First-principles data

1. (0001)-oriented AlN with three-quarters of a monolayer of fluorine atoms, referenced to the topmost aluminum layer, surface Al atom (bonded to 3 N, and to F of the adsorbate; 1.7 Å below the adsorbate-free surface's top heavy atom) beside reacted CF2 (split into C (on Al and N) and 2 × F (on Al)), adsorption density 1.00 nm⁻²: PBEsol ΔSCF on r2SCAN+rVV10 geometries (remark: its lab check passed, but had no case like this; the slab has an unscreened polarization field; the slab's own field lowers the top's lines by roughly 0.55 eV against the substrate's; its calibration, in a metal, may not carry over; other products may be lower) Al 2p3/2 binding energy (referenced to the vacuum level of the adsorbate-free surface, calibrated to one measured line) 79.80 eV
2. gaseous Ti(NMe2)(OH)3, name: (dimethylamido)trihydroxotitanium: G0W0@ωB97X-D3(BJ)//ωB97X-D3(BJ) (remark: not checked against measurements) vertical ionization energy from occupied level 13 (counted from the HOMO, degenerate levels as one) 16.2 eV, vertical ionization energy from occupied level 14 (counted from the HOMO, degenerate levels as one) 16.5 eV, vertical ionization energy from occupied level 15 (counted from the HOMO, degenerate levels as one) 20.0 eV, vertical ionization energy from occupied level 16 (counted from the HOMO, degenerate levels as one) 22.9 eV, vertical ionization energy from occupied level 17 (counted from the HOMO, degenerate levels as one) 27.3 eV, vertical ionization energy from occupied level 18 (counted from the HOMO, degenerate levels as one) 29.9 eV
3. gas-phase dissociative ionization e⁻ + ZrF2(NMe2) → ZrF2 + NMe2⁺ (rearranged) + 2 e⁻: r2SCAN-D4//ωB97X-D3(BJ) (remark: not checked against measurements; a ground state's spin is unsure) thermodynamic threshold energy at 0 K 9.97 eV
4. cubic Y2O3 in Ia-3, Sn incorporated on the Y sublattice, charge -2, spin 1/2, on the Y site with 6 O at a mean 2.28 Å, about C3 symmetry, nucleus: Y with 6 O at 2.25 to 2.32 Å, 5.9 Å from the atom with the most spin, mean of 3 alike: r2SCAN on HSE06 geometries (remark: this charge is never the stable one; the isotropic part lacks core polarization) ⁸⁹Y Fermi contact coupling a_iso -0.72 MHz, anisotropic ⁸⁹Y hyperfine parameter b (A∥ = a + 2b) -0.10 MHz
5. beta-Ga2O3 in C2/m, defect pair of Cl incorporated on the O sublattice and Fe incorporated on the Ga sublattice, charge +1, spin 5/2, on the O site with 3 Ga at a mean 1.91 Å and the Ga site with 6 O at a mean 2.00 Å, about C1 symmetry, nucleus: Cl with 2 Ga at 2.27 to 2.40 Å and 1 Fe at 2.40 Å, part of the defect, 2.4 Å from the atom with the most spin: DD-PBE0 on HSE06 geometries ³⁵Cl nuclear quadrupole coupling constant e²qQ/h -14.9 MHz, spin density integrated over the atom's Voronoi cell 0.060 electrons
6. Cl-loss channel forming BCl(NiPr2)⁻ in DEA to gaseous BCl2(NiPr2): PBE0-D3(BJ)//ωB97X-D3(BJ) (remark: not checked against measurements) thermodynamic threshold energy at 0 K 4.63 eV
7. post-reactive complex for WH(O)Cl3 + AlH3 → WH2(O)Cl2 + AlH2Cl (ligand exchange, gas phase), total electron spin 0: ωB97M-V//ωB97X-D3(BJ) (ωB97X-V for some structures) (remark: not checked against measurements) enthalpy relative to the separated reactants at 298 K -182.7 kJ mol⁻¹
8. α-quartz SiO2(0001) with 9.7 geminal silanols per nm², after 9.7 exchanges per nm² of OH for F, one impact of a neutral 50 eV Ar atom, incident along the normal, on a line that passes 1.19 Å from F 1.3 Å above the top and 1.39 Å from Si at the top, slab at 0 K, depths below the host's highest atom, negative above it: r2SCAN molecular dynamics (remark: one trajectory, not a mean) increase in potential energy at t = 28.3 fs 10.59 eV, increase in potential energy at t = 34.3 fs 21.10 eV, increase in potential energy at t = 39 fs 23.64 eV, increase in potential energy at t = 81.8 fs 29.94 eV, increase in potential energy at t = 204.6 fs 25.49 eV, increase in potential energy at t = 322.2 fs 17.62 eV
9. wurtzite GaN in P63mc, defect pair of Al incorporated on the Ga sublattice and Zn incorporated on the Ga sublattice, charge -1, atom: N with 1 Al at 1.85 Å, 2 Ga at 1.91 to 1.92 Å and 1 Zn at 2.03 Å, 1.9 Å from the defect: r2SCAN ΔSCF (remark: such values missed their lab check) ΔE_B(N 1s) relative to the perfect crystal -0.98 eV, initial-state component of the nitrogen 1s XPS chemical shift, referenced to the defect-free host -1.12 eV, final-state relaxation contribution to the N 1s BE shift from the perfect-lattice value 0.14 eV
10. intermediate in the aqueous cleavage of the Si-O bond of Si(SiH3)3-OH (a cluster model of silicon) by water, 3 further explicit waters, in pure water, associative path; at this point: adduct: B3LYP-D4/C-PCM r(Si–O_leaving) 1.732 Å
11. TiO2 in the amorphous state, one triplet O2 molecule, static geometry at the minimum-energy site of one simulation cell, centre 1.99 Å from the closest atom of the guest-free glass, closest contact O···O = 2.39 Å: r2SCAN+rVV10 (remark: a learned potential made the glass; the search can miss sites where the gas takes an electron or reacts) harmonic vibrational frequency of the guest's highest mode with the glass atoms frozen 1600 1/cm, 2nd largest harmonic wavenumber of the guest species with the host immobilized 260 1/cm, 3rd highest guest harmonic frequency in the frozen-host approximation 220 1/cm, rigid-host harmonic frequency ω of guest mode 4 (in descending order of frequency) 200 1/cm, rigid-host harmonic frequency ω of guest mode 5 (in descending order of frequency) 170 1/cm, rigid-host harmonic frequency ω of guest mode 6 (in descending order of frequency) 130 1/cm
12. regular near-interface Ge–Ge bond in GeO2/Ge(001) model 2, 0.0 Å into the Ge from interface 1, total charge 0, reaction: Ge-Ge + H2 → Ge-H + H-Ge: r2SCAN (remark: one path at one site in one model; not checked against measurements) IS energy referenced to the separated reactants, neutral site and gas-phase H2 0.28 eV, apparent activation energy relative to the separated neutral site and gas-phase H2 2.41 eV, E_FS relative to neutral site + H2(g) 0.83 eV
13. Al_Ta substitution in the TaN(001)/amorphous SiO2/TaN(001) sandwich containing 4.0 extra O per nm², distance to the outermost electrode plane 2.1 Å, interface 1, neighbours: 5 N, 1 O, sheet density 8.0×10¹³ cm⁻²: LAK (remark: one site in one model; the defect moves or rebonds away from this site; includes another atom's leaving its site) Bader charge of the Al atom 2.58 e
14. Y-doped AlN (P63mc, 2.78% of Al sites substituted, 1.3×10²¹ cm⁻³), periodically doped with neutral impurities, r2SCAN cell parameters from before doping, excluding SOC: LAK on r2SCAN geometries (remark: the same calculation in HSE06 missed its lab check; other states lie between the host-like edges) theoretical shift in bandgap energy from the undoped to the doped crystal (host-like band edges) -0.005 eV
15. AuAl2 intermetallic in Fm-3m, K incorporated on the Al sublattice, chemical-potential range limited by precipitation of the pure elements or by vacancies forming spontaneously, without other compounds as competing phases: RPBE on r2SCAN geometries (remark: not checked against measurements; may not be converged with the cell's size) heat of solution of bulk potassium at the Au-rich limit 2.58 eV, heat of solution of bulk potassium at the Al-rich limit 3.20 eV
16. the intermediate in the aqueous cleavage of the Ga-O bond of Ga(OH)2(H2O)-OSi(OH)3 (a cluster model of a silicate of Ga) by F⁻, 3 further explicit waters, etchant at 1 mol/L, a path on which the metal first binds the new group; at this point: with the bond whole and a new group other than water on the metal: B3LYP-D4/C-PCM r(Ga–O_leaving) 1.836 Å, new-bond length d(Ga–F) 1.832 Å, bond angle between the newly attached and departing groups 107 degrees
17. gas-phase dissociative electron attachment e⁻ + IrCp(CO)(NCMe) → IrCp(CO)⁻ + MeCN, NCMe: acetonitrile: ωB97M-V//ωB97X-D3(BJ) (remark: not checked against measurements) thermodynamic threshold energy at 0 K 0.20 eV
18. gas-phase reaction SnCl2 + (CH3)3CNH2 → Sn((CH3)3CNH)Cl + HCl: ωB97X-D3(BJ) 298 K reaction entropy at 1 bar -30.2 J/(mol K), ΔZPE_rxn -12.3 kJ mol⁻¹
19. Ga replacing As near the interface of Al2O3 on As-terminated GaAs(001), 1.5 Å into the GaAs from interface 2, the lower As-terminated (001) face of GaAs against Al2O3, at a site bonded to 1 Al + 1 As + 2 Ga: HSE06 (remark: one site in one model; a metastable level; includes a wider rearrangement of the stack; not converged with the cell's size; this method missed its lab check) optical (vertical) defect level for charge +1 → 0, referenced to the valence band edge of GaAs 0.67 eV, reorganisation energy released in charge state 0 after vertical charge transition from +1 0.33 eV, optical (vertical) defect level for charge 0 → +1, referenced to the valence band edge of GaAs 0.07 eV, reorganisation energy released in charge state +1 after vertical charge transition from 0 0.27 eV, configuration-coordinate difference ΔQ between the +1 and 0 charge states 3.9 amu^½ Å
20. monoclinic ZrO2 in P21/c, defect pair of Mg incorporated on the Zr sublattice and Ta incorporated on the Zr sublattice, charge -2, spin 1/2, about C1 symmetry, nucleus: Zr with 7 O at 1.98 to 2.37 Å, 3.87 Å from the atom with the most spin: r2SCAN on HSE06 geometries (remark: hardly checked against measurements for such a metal; the isotropic part lacks core polarization; in a test radical the isotropic part was over 25% off the all-electron value) axial hyperfine parameter b of ⁹¹Zr (defined by A∥ = a + 2b) 1.44 MHz
21. β-Ga2O3 (C2/m) with As on 4.17% of the Ga sites (1.6×10²¹ cm⁻³), periodic array of neutral dopants, site beside 6 O, at the undoped r2SCAN lattice, site symmetry m, no spin-orbit coupling: TASK on r2SCAN geometries (remark: not checked against measurements; another form is close in energy, and other methods may prefer it) valence-band shift ΔE_v relative to the undoped crystal, aligned at the host cores -0.036 eV, unfolded spectral weight of the valence band maximum 93 %, fraction of the valence band edge state on arsenic 0.1 %
22. Cu2Al3 intermetallic in P-3m1, free-standing (11-20) slab, 0.61 nm thick,, 3-layer slab at 300 K, current in the [0001] direction: r2SCAN (remark: not checked against measurements) ballistic Landauer conductance per width 4.40 G₀/nm, ballistic conductance normalised to cross-sectional area 0.555 ×10¹⁵ S/m², specific ballistic conductance (G/A) divided by its bulk value 1.04, relative conductivity σ/σ_bulk (constant-τ approximation, same τ for both) 0.881
23. single P atom adsorbed on the bare (001) surface of W2N in the tetragonal β-Mo2N structure: RPBE (remark: the same calculation in r2SCAN+rVV10 missed its lab check on barriers; the surface is metastable, as it has a lower form) hopping diffusion barrier E_hop along the lowest-barrier direction 2.075 eV, surface migration energy by the hopping mechanism, second easiest direction 2.257 eV
24. surface reaction HCHO_ads → HCO_ads + H_ads on Mo(110) with 1.8 × 10¹⁴ cm⁻² of preadsorbed CH2CHCHCH2, A = 1.12 nm²: rev-vdW-DF2 (remark: this method missed its lab check on clean surfaces' barriers; the layer has a lower arrangement that the search missed) intrinsic activation energy of the surface step, from the adsorbed reactant 0.40 eV, E_a of the reverse step, with the products adsorbed apart as the reference 0.97 eV, transition-state energy relative to that on the clean surface, both referenced to the gas phase -0.06 eV